Computed values

| compound | space group | theory | remark | energy of mixing from NaInP and NaInAs in the C2/m structure [meV/atom] |
|---|---|---|---|---|
| triclinic Na4In4AsP3 | P1 | LDA | doubtful: it includes the strain energy of another functional's geometry | 1.022 |